Calculated properties

formula & symmetry & functional & ε$_{1}$ at 633 nm & imaginary permittivity ε″ at 633 nm \\
\hline
YPt2ZnAl & I-4m2 & DFT (r2SCAN) & -11 & 12 \\
Ca$_{2}$Pd$_{2}$Sn$_{3}$ & C2/m, no. 12 & DFT (r2SCAN) & -4.1 & 18 \\
Ca$_{3}$Ni$_{6}$PtB$_{2}$ & R$\bar{3}$m, no. 166 & DFT (r2SCAN) & -5.9 & 16 \\
CaMg$_{2}$Au & Cmcm, no. 63 & DFT (r2SCAN) & -10 & 12 \\
MgRuSn & Fdd2, no. 43 & DFT (r2SCAN) & 11 & 21 \\
SrRhPdSn$_{2}$ & P4/nmm, no. 129 & DFT (r2SCAN) & -7.2 & 9.8 \\
HoOsB2 & Pnma & DFT (r2SCAN) & 9.0 & 20 \\
V$_{12}$PtSi$_{3}$ & Pmmm, no. 47 & DFT (r2SCAN) & -4.4 & 34 \\
Y$_{2}$Rh$_{3}$Pt & R$\bar{3}$m, no. 166 & DFT (r2SCAN) & -9.5 & 27 \\
Ag$_{3}$Sn & Fm$\bar{3}$m, no. 225 & DFT (r2SCAN) & -5.9 & 29 \\
Sc6In2N & Fm-3m & DFT (r2SCAN) & 0.55 & 17 \\
La$_{2}$Rh$_{5}$Ga$_{2}$Sn & P4/mbm, no. 127 & DFT (r2SCAN) & 2.4 & 22 \\